Computed values

According to HSE, Ni₈W [I4/mmm, No. 139] has a D(E) averaged from about 0.2 eV below to about 0.2 eV above EF of 0.554 states/eV per atom. At the r²SCAN level, LaRuIrAsP [C222] shows a D(E) averaged from about 0.2 eV below to about 0.2 eV above EF of 0.407 states/eV per atom. According to GGA-PBEsol, Zr2AgNi3In2 [P-4m2] (+3% uniaxial strain along [001], other dimensions held) has a D(E) averaged from about 0.2 eV below to about 0.2 eV above EF of 0.683 states/eV per atom, a strain energy per atom of 7.286 meV/atom and an applied uniaxial stress (σ > 0 for tension) of 4.759 GPa. At the GGA-PBEsol level, praseodymium oxysulfide [P3̄m1, No. 164] (under biaxial strain of +1.5% in the (112̄0) plane, other dimensions fixed) shows a D(E) averaged from about 0.2 eV below to about 0.2 eV above EF of 2.397 states/eV per atom, a spin polarization around the Fermi energy of 100 %, a largest single-site spin moment (m_max) of 1.861 Bohr magnetons, a strain energy per atom of 2.678 meV/atom and a mean in-plane stress (negative in compression) of 3.145 GPa.